Simulation summary

PBEsol run on undoped tetragonal HfO₂ (P42/nmc) with charge-uncompensated vacancies on 1.56% of O sites, Hf₃₂O₆₃ supercell in its lowest-energy orientation, clamped to the -2% biaxially strained (001) plane of the polar phase (remark: not checked against measurements) finished: minimum pseudocubic lattice parameter = 4.916 Å, intermediate pseudocubic lattice constant = 5.122 Å, maximum pseudocubic lattice parameter = 5.183 Å
B2GP-PLYP-D3(BJ)//ωB97X-D3(BJ) run on gas-phase ion-pair formation e⁻ + TaCl5(NHMe2) → TaCl4(NHMe2)⁺ + Cl⁻ + e⁻ (remark: not checked against measurements) finished: reaction threshold energy from thermochemistry at 0 K = 6.73 eV
PBE0-D3(BJ)//ωB97X-D3(BJ) run on Fe(CO)₂⁺ formation from gas-phase FeBr(CO)₂ (e⁻ + FeBr(CO)₂ → Fe(CO)₂⁺ + Br + 2e⁻) (remark: not checked against measurements; a ground state's spin is unsure) finished: reaction threshold energy from thermochemistry at 0 K = 10.10 eV
rev-vdW-DF2 run on IrO₃* → IrO₂* + O* on Ir(211) (remark: this method missed its lab check) finished: forward activation barrier from the adsorbed reactant = 0.36 eV
rev-vdW-DF2//r2SCAN+rVV10 run on α-cristobalite SiO₂(101) with single silanols (one OH per surface Si) at 4.9 per nm², reaction O-SiCl3* + NH3 → O-SiCl2(NH2)* + HCl (co-reactant's ligand exchange; following O-H* + SiCl4 → O-SiCl3* + HCl; the grafted Si is bonded to one O of the surface), 1.63 nm² simulation cell (remark: r2SCAN+rVV10 missed its lab check on barriers) finished: ΔE‡ (from the adsorbed state) = 0.62 eV, apparent activation energy (TS relative to the separated reactants) = -0.08 eV, reverse barrier (from the adsorbed state) = 0.58 eV, E_a,overall incl. desorption (largest energy increase from any state to a later one) = 0.74 eV
r2SCAN on HSE06 geometries run on α-Al₂O₃ (R3̄c), vacant O site paired with Si substituting for Al (Va_O–Si_Al), charge 0, spin 1/2, about C1 symmetry, nucleus: O with 1 Si at 1.78 Å and 3 Al at 1.86 to 2.03 Å, 1.78 Å from the atom with the most spin (remark: this charge is never the stable one; in a test radical the isotropic part was over 25% off the all-electron value) finished: ¹⁷O Fermi contact term = -38.1 MHz, anisotropic part b of the ¹⁷O hyperfine interaction (A∥ = a_iso + 2b) = -4.17 MHz
scalar-relativistic r2SCAN run on isolated neutral V–Ta diatomic system, lowest electronic state found, unrestricted calculation finished: ⟨S²⟩ at 0.7 Å = 0.00, ⟨S²⟩ at 0.8 Å = 0.00, ⟨S²⟩ at 0.9 Å = 0.00, ⟨S²⟩ at 1 Å = 0.00, ⟨S²⟩ at 1.1 Å = 0.00, ⟨S²⟩ at 1.2 Å = 0.00
r2SCAN+rVV10//rev-vdW-DF2 run on bond cleavage in Ta(CH₃O)(NH)* yielding Ta(CH₃O)N* + H* on ε-TaN(101̄1) terminated by N atoms (remark: this method puts whole depositions too far uphill) finished: ΔE_r (each adsorbed species calculated separately) = -0.72 eV